Computed values

Within r2SCAN on HSE06 geometries, a substitutional Ga impurity at the Zr site paired with a substitutional Nb impurity at the Zr site (Ga(Zr)–Nb(Zr)) in monoclinic ZrO2 (space group P2_1/c) (charge +1, spin 1/2, about C1 symmetry, nucleus: Zr with 7 O at 2.04 to 2.31 Å, 2.31 Å from the atom with the most spin) (remark: a lower, rearranged state exists; the isotropic part is numerically unsure by about 3 MHz; the isotropic part lacks core polarization; in a test radical the isotropic part was over 25% off the all-electron value) is found to have an isotropic ⁹¹Zr hyperfine coupling a of 8.79 MHz.
Within r2SCAN on HSE06 geometries, a substitutional Al impurity at the Hf site paired with a substitutional N impurity at the O site (Al(Hf)–N(O)) in ordered Hf0.5Zr0.5O2 (space group Pc) (polar orthorhombic phase, Hf and Zr in alternate (001) planes, charge +3, spin 1/2, on the O site with 2 Hf and 1 Zr at a mean 2.11 Å, about C1 symmetry, nucleus: Zr with 7 O at 2.05 to 2.32 Å, 3.11 Å from the atom with the most spin) (remark: the isotropic part is numerically unsure by about 3 MHz; the isotropic part lacks core polarization; in a test radical the isotropic part was over 25% off the all-electron value) is found to have an isotropic ⁹¹Zr hyperfine coupling a of -13.8 MHz.